crystal  space group  case  functional  remark  result
gas-phase abstraction Rh(MeCp)(chd) + Cl → Rh(cyclo[C(CH2)CHCHCHCH])(chd) + HCl  -  chd: 1,3-cyclohexadiene  PBE0-D3(BJ)//ωB97X-D3(BJ)  the same calculation in ωB97M-V missed its lab check on transition metals' reaction enthalpies  H(products) − H(reactants) at 298 K -55.3 kJ mol⁻¹
the gas-phase abstraction Sc(acac)3 + H → Sc(CH3C(O)CHC(CH2)O)(acac)2 + H2  -  acac: acetylacetonate  PW6B95-D3(BJ)//ωB97X-D3(BJ)  the same calculation in ωB97M-V missed its lab check on activation energies  activation enthalpy at 298 K relative to the separated reactants on the doublet surface 18.4 kJ mol⁻¹
β-trisilicon tetranitride  -  P_Si-Vac_N associate, N site surrounded by 3 Si atoms averaging 1.74 Å away, m_tot(q = 0) = 0 μB, m_tot(q = -1) = 1 μB  DD-r2SCAN  one charge is never the lowest (negative U); such values missed their lab check  photon energy of vertical emission on electron capture at charge 0, if radiative 1.05 eV; vertical defect-to-conduction-band transition energy, initial charge -1 3.26 eV; vertical transition energy for radiative hole capture, initial charge state -1 3.69 eV; vertical photoionization energy for hole emission from charge state 0 5.90 eV
clean (100) surface of MgO  -  ligand transfer O* + CF4 → O-CF3* + F*, which hands F to a top Mg atom (originally bonded to 5 O), surface unit cell of 1.41 nm²  transition-state theory on r2SCAN+rVV10  not checked against measurements  log10 of the rate per vacant site in s⁻¹ for barrier crossing from the gas phase, 1 Torr and 150 °C -22.0; log10 of the rate per vacant site in s⁻¹ for barrier crossing from the gas phase, 1 Torr and 250 °C -17.5; log10 of the rate per vacant site in s⁻¹ for barrier crossing from the gas phase, 1 Torr and 350 °C -14.3; log10 of the rate coefficient in s⁻¹ for crossing the activation barrier from the adsorbed state, 150 °C -14.7; log10 of the rate coefficient in s⁻¹ for crossing the activation barrier from the adsorbed state, 250 °C -9.7; log10 of the rate coefficient in s⁻¹ for crossing the activation barrier from the adsorbed state, 350 °C -6.3
SiO₂(101) (α-cristobalite, 4.9 single silanols/nm²)  -  band of the torsion of OH bonded to Si (one mode per cell) at the reacting site after the step O-H* + Hf(NEt2)4 → O-Hf(NEt2)3* + HNEt2, 1.6 nm² supercell  r2SCAN+rVV10  such values missed their lab check in r2SCAN+rVV10; the product may have lower forms  ω_harm 987 cm^-1
non-crystalline Ga-Zn oxide of metal composition Ga:Zn = 1:2  -  Zn atom (bonded to 4 O at 1.92 to 2.05 Å) (the higher in coupling of 2 such), undefected host, quenched structure no. 5  HSE06 on r2SCAN geometries  such values missed their lab check; a learned potential made the glass  zinc-67 quadrupolar coupling C_Q 19.0 MHz
hafnon (hafnium(IV) silicate)  -  K_Si  HSE06  -  minimum K–O interatomic distance in charge state 0 2.27 angstrom; off-center displacement of K (charge state 0) 1.45 angstrom; minimum K–O interatomic distance in charge state -1 2.27 angstrom; off-center displacement of K (charge state -1) 0.93 angstrom; minimum K–O interatomic distance in charge state -3 2.19 angstrom; off-center displacement of K (charge state -3) 0.92 angstrom
the reaction SiI3CH3* → SiI2CH3* + I* on Si/Ti-terminated C54-TiSi2(131) (axes a < b < c)  -  -  optB88-vdW//rev-vdW-DF2  the same calculation in rev-vdW-DF2 missed its lab check; it probably has a faster way to split; further bonds break past the saddle  TS energy vs. gas-phase reactant -2.72 eV
CHCCHC(ads) → 2 CHC(ads) on Rh(100)  -  -  RPBE//rev-vdW-DF2  -  activation energy from the adsorbed reactant 0.96 eV
substitutional Ga at the Si site 5.4 Å below the Sc-terminated ScSi(010) surface  -  unit-cell axes c < a < b  r2SCAN+rVV10 on rescaled rev-vdW-DF2 geometries  the same calculation in rev-vdW-DF2 missed its lab check on pure metals  E_form(Ga_Si) with respect to GaH₃(g) − 3/2 H₂(g) and solid Si -1.23 eV
α-aluminum(III) oxide  No. 167  Hg_Al, charge 0, spin 1/2, about C1 symmetry, nucleus: O with 3 Al at 1.83 to 1.98 Å and 1 Hg at 2.05 Å, 4.13 Å from the atom with the most spin  HSE06  -  integrated p spin density inside the atomic PAW sphere 0.185 electrons
hydrogen-free a-SiOC containing 9 at.% carbon (Si₄₂C₁₀O₆₄ cell)  -  reaction Si-O + HBr → Si-Br + H-O of one molecule with one Si-O bond, site selected for a low-energy activated complex, Si–O distance 1.65 Å, first shell of 3 O and 1 C for the attacked Si and 2 Si for the leaving O, Si–O–Si = 92°  r2SCAN+rVV10  barely checked against measurements; the glass is a bond-switching model; probably about 0.2 eV too low, to judge by coupled cluster on molecules; the highest of 2 saddles  saddle-point energy (isolated molecule + pristine glass taken as zero) -0.02 eV; barrier to reaction from the molecule's energetically most favourable state beside the bond 0.52 eV
the reaction Ir(acac)(CO)2* → Ir(acac)(CO)* + CO* on Ir(100)  -  acac: acetylacetonate  RPBE//rev-vdW-DF2  the barrier may be too low, as DFT didn't follow the whole path; it probably has a faster way to split; the top lies below the separated reactants or products  activation energy from the adsorbed reactant -0.42 eV; TS energy vs. gas-phase reactant -1.45 eV
InP (indium monophosphide)  No. 216  Cu substituting for In at the P core of the full 60° dislocation, Burgers vector 1/2⟨110⟩, line along ⟨110⟩, glide plane (111), core structure: glide set, with a 5/7 ring and a single period, one defect per 16.7 Å of line  HSE06 on r2SCAN geometries  the same calculation in r2SCAN missed its lab check in Si; the core shifts or is rebuilt, so it depends on the defects' spacing; includes the potential of a charged line, which depends on the cell  defect–dislocation binding energy (>0 attractive), Fermi level 63% up the band gap, core charge +2, bulk charge -2 1.64 eV
Ru(0001)/a-SiO₂/Ru(0001) stack with 1.1 extra O atoms per nm²  -  O atom (bonded to 1 Si at 1.60 Å and 1 Ti at 1.82 Å with an angle of 155°; bonded to the added Ti; 3.8 Å into the amorphous SiO2 from the electrode's outer plane) at Ti on Si's site (2.6 Å into the amorphous SiO2 from the electrode's outer plane) in a stack  PBEsol ΔSCF on r2SCAN geometries  atoms' shifts narrowly missed their lab check; one small model of the interface  O 1s core-level shift relative to the same atom in the defect-free structure -1.30 eV; initial-state part of the defect-induced O 1s BE shift (same atom, with vs. without the defect) -0.39 eV; O 1s ΔBE, final-state part (with defect minus without, same atom) -0.91 eV
wurtzite AlN  P63mc  Ta on Al's site, charge 0, spin 1, about C3v symmetry, nucleus: Al with 4 N at 1.87 to 1.91 Å, 3.31 Å from the atom with the most spin, mean of 3 alike  r2SCAN on HSE06 geometries  the isotropic part lacks core polarization  isotropic component of the aluminum-27 hyperfine interaction 8.00 MHz; ²⁷Al anisotropic hyperfine constant b (A∥ = a + 2b) 0.58 MHz